Simulation summary

| formula | space group | method | result |
|---|---|---|---|
| orthorhombic Ca3AgSn | Cmcm, #63 | r2SCAN meta-GGA | average volume of calcium atoms by Bader partitioning 17.9 Å3; average volume of silver atoms by Bader partitioning 45.0 Å3; average volume of tin atoms by Bader partitioning 51.0 Å3 |
| Zr3NiCuAuAl3 | P-6 | r2SCAN meta-GGA | average imaginary part of the interband relative permittivity (800–2500 nm) 42 |